Ba2SrPbTe2S2 [P2/m] was studied in DFT-r2SCAN, where its mean high-frequency relative permittivity equals 6.336 and its orientationally averaged refractive index in the long-wavelength limit equals 2.517.